{"formula": "Yb3Lu4O9", "sg": "C2/m", "xc": "HSE06 hybrid DFT", "calculated minimum direct band gap [eV]": 1.19, "theoretical density [g/cc]": 10.26, "E_compound − E_competing phases [meV atom⁻¹]": 48}
{"formula": "BiHg3I3", "sg": "P31m", "xc": "HSE06 hybrid DFT", "calculated minimum direct band gap [eV]": 2.14}